{"formula": "product complex of the gas-phase protolysis Cu(P(CH3)3)Cp + CH3OH → Cu(P(CH3)3)(CH3O) + CpH", "case": "multiplicity: singlet", "xc": "ωB97X-D3(BJ)", "entropy at 298 K and 1 bar relative to the separated reactants [J/(mol K)]": -158.7, "total Hirshfeld charge on the first reactant's atoms [e]": 0.42}
{"formula": "prereaction complex for gas-phase formation of Ga(CH3O)3 and C2H6 from Ga(C2H5)(CH3O)2 and CH3OH by protonolysis", "case": "multiplicity: singlet", "xc": "ωB97X-D3(BJ)", "entropy at 298 K and 1 bar relative to the separated reactants [J/(mol K)]": -161.8, "total Hirshfeld charge on the first reactant's atoms [e]": -0.20}
{"formula": "reactant complex of the gas-phase protolysis Ti(N(CH3)2)3Cp + CH3OH → Ti(N(CH3)2)3(CH3O) + CpH", "case": "multiplicity: singlet", "xc": "ωB97X-D3(BJ)", "entropy at 298 K and 1 bar relative to the separated reactants [J/(mol K)]": -162.9, "total Hirshfeld charge on the first reactant's atoms [e]": 0.06}
{"formula": "prereaction complex for gas-phase formation of Ta(CH3S)Cl4 and HCl from TaCl5 and CH3SH by protonolysis", "case": "multiplicity: singlet", "xc": "ωB97X-D3(BJ)", "entropy at 298 K and 1 bar relative to the separated reactants [J/(mol K)]": -155.3, "total Hirshfeld charge on the first reactant's atoms [e]": -0.26}
{"formula": "product complex of the gas-phase ligand exchange MoCp2Cl2 + Si2H6 → MoHCp2Cl + SiH3SiH2Cl", "case": "multiplicity: singlet", "xc": "ωB97X-D3(BJ)", "entropy at 298 K and 1 bar relative to the separated reactants [J/(mol K)]": -168.9, "total Hirshfeld charge on the first reactant's atoms [e]": 0.04}
{"formula": "product complex of the gas-phase protolysis TaCp(CO)4 + HBr → TaBr(CO)4 + CpH", "case": "multiplicity: singlet", "xc": "ωB97X-D3(BJ)", "entropy at 298 K and 1 bar relative to the separated reactants [J/(mol K)]": -143.9, "total Hirshfeld charge on the first reactant's atoms [e]": 0.26}
{"formula": "product complex of the gas-phase ligand exchange MoOCl3 + Al(N(CH3)2)3 → MoO(N(CH3)2)Cl2 + Al(N(CH3)2)2Cl", "case": "spin doublet", "xc": "ωB97X-D3(BJ)", "entropy at 298 K and 1 bar relative to the separated reactants [J/(mol K)]": -232.2, "Mo-N distance (additional bond between the two reactants) [Å]": 2.15, "Mo-N Mayer bond order (additional bond between the two reactants)": 0.61, "total Hirshfeld charge on the first reactant's atoms [e]": -0.21, "net spin population on the first reactant's atoms": 0.94}
{"formula": "the reactant complex of the gas-phase reaction Si(OCH3)3(CH2CH2CH3) + SiCl(OSiH3)3 → SiCl(OCH3)2(CH2CH2CH3) + Si(OCH3)(OSiH3)3", "case": "singlet; second reactant: a molecular model of a chloride; surface modeled: silica", "xc": "ωB97X-D3(BJ)", "entropy at 298 K and 1 bar relative to the separated reactants [J/(mol K)]": -207.7, "total Hirshfeld charge on the first reactant's atoms [e]": 0.10}
{"formula": "reactant complex of the gas-phase oxygen transfer NbHCp2 + N2O → NbH(O)Cp2 + N2", "case": "spin multiplicity 3", "xc": "ωB97X-D3(BJ)", "entropy at 298 K and 1 bar relative to the separated reactants [J/(mol K)]": -146.5, "total Hirshfeld charge on the first reactant's atoms [e]": 0.41, "net spin population on the first reactant's atoms": 1.00}
{"formula": "product adduct in the gas-phase ligand-exchange reaction of Mo(CH2CHCH2)4 with AlH3 to give MoH(CH2CHCH2)3 and AlH2(CH2CHCH2)", "case": "multiplicity: singlet", "xc": "ωB97X-D3(BJ)", "entropy at 298 K and 1 bar relative to the separated reactants [J/(mol K)]": -117.0, "Mo-Al distance (additional bond between the two reactants) [Å]": 2.67, "Mo-Al Mayer bond order (additional bond between the two reactants)": 0.46, "Mo-H distance (additional bond between the two reactants) [Å]": 1.83, "Mo-H Mayer bond order (additional bond between the two reactants)": 0.42, "total Hirshfeld charge on the first reactant's atoms [e]": -0.01}
{"formula": "the reactant complex of the gas-phase protolysis NbCl5 + CH3CH2OH → Nb(CH3CH2O)Cl4 + HCl", "case": "singlet", "xc": "ωB97X-D3(BJ)", "entropy at 298 K and 1 bar relative to the separated reactants [J/(mol K)]": -148.5, "total Hirshfeld charge on the first reactant's atoms [e]": -0.20}
{"formula": "intermediate of the gas-phase ligand exchange ScCp3 + AlCl3 → ScCp2Cl + AlCpCl2", "case": "singlet, with both the reactant and the product bonds", "xc": "ωB97X-D3(BJ)", "entropy at 298 K and 1 bar relative to the separated reactants [J/(mol K)]": -172.6, "total Hirshfeld charge on the first reactant's atoms [e]": 0.21}